{"compound": "PtHfGe", "space_group": "F-43m, no. 216", "system": "lattice parameters set to TiPtGe values", "method": "LDA (VWN)", "calculated minimum direct energy gap [eV]": 2.108}
{"compound": "TiHf3O8", "space_group": "I-42m, no. 121", "method": "MACE-MPA-0 (machine-learned potential)", "atomic volume [Å³/atom]": 11.1}
{"compound": "Al2Ni7Ge2", "space_group": "P-6m2, no. 187", "method": "PBEsol", "atomic volume [Å³/atom]": 11.9}
{"compound": "YGaO3", "space_group": "R32", "method": "SevenNet-l3i5+D3(BJ) (machine-learned potential)", "B0 [GPa]": 163}